| Crystal | System | Method | Remark | Segregation energy from a substitutional site in bulk Si (negative if bound) (most stable site) [eV] |
|---|---|---|---|---|
| As substituting for Si at the Σ3 (112)[1-10] symmetric tilt grain boundary in diamond-cubic Si | charge state 0, single solute atom in a 1.45 nm² boundary cell | r2SCAN | not checked against measurements; a carrier is delocalized, so it depends on the cell's size | -0.14 |